compound  space group  case  functional  remark  surface energy γ [J m⁻²]
NaLiSnTe₂ (sodium lithium tin telluride)  Pnma  (001) facet  r2SCAN+rVV10  -  0.29
BaCaLuSn2Se  Pmmn  (001) surface  r2SCAN+rVV10  -  0.44
(101̄0)-oriented intermetallic Au₂InBi₂ surface  P6₃/mmc  -  r2SCAN+rVV10  -  0.63
(110)-oriented bismuth tungsten oxide surface  Pca2₁  -  r2SCAN  perhaps lowered by a distortion  0.67